gaseous 1,2,4,5-C6H2F4, name: 1,2,4,5-tetrafluorobenzene; CCSD(T)//ωB97X-D3(BJ) (remark: the ion is at best metastable); electron affinity E(optimized neutral) − E(optimized anion): -0.21 eV
gaseous Ni(PH3), name: (phosphine)nickel; ωB97M-V//ωB97X-D3(BJ) (remark: not checked against measurements; unsure, as CCSD(T) disagrees; the double hybrid and the other functionals disagree); electron affinity (adiabatic, anion in loosely held pieces): 0.47 eV
gaseous PMe(SiMe3), name: methyl(trimethylsilyl)phosphorus; ωB97M-V//ωB97X-D3(BJ) (remark: not checked against measurements); electron affinity E(optimized neutral) − E(optimized anion): 1.35 eV
gaseous Ge(dmae)2, name: bis(2-dimethylaminoethoxo)germanium; r²SCAN-D4//ωB97X-D3(BJ) (remark: not checked against measurements; the ion is at best metastable); EA_ad (rearranged anion structure): -0.47 eV; E(neutral) − E(anion) at the rearranged anion geometry: 0.86 eV
gaseous W(CO)4(NCMe), name: (acetonitrile)tetracarbonyltungsten; ωB97M-V//ωB97X-D3(BJ) (remark: not checked against measurements; the ion may have a lower form); electron affinity E(optimized neutral) − E(optimized anion): 1.36 eV
gaseous Hf(NMe2)3(SMe), name: tris(dimethylamido)(methanethiolato)hafnium; PBE0-D3(BJ)//ωB97X-D3(BJ) (remark: not checked against measurements; the ion is at best metastable); electron affinity E(optimized neutral) − E(optimized anion): -0.31 eV; vertical photodetachment energy of the anion: 0.41 eV
gaseous BCl2(hmds), name: (bis(trimethylsilyl)amino)dichloroborane; r²SCAN-D4//ωB97X-D3(BJ) (remark: not checked against measurements; the ion is at best metastable; a dipole-bound anion wouldn't show in this basis); electron affinity E(optimized neutral) − E(optimized anion): 0.24 eV
gaseous CuCl(PMe3), name: chloro(trimethylphosphine)copper; CCSD(T)//ωB97X-D3(BJ) (remark: not checked against measurements; the ion is at best metastable; a dipole-bound anion wouldn't show in this basis); electron affinity E(optimized neutral) − E(optimized anion): -0.62 eV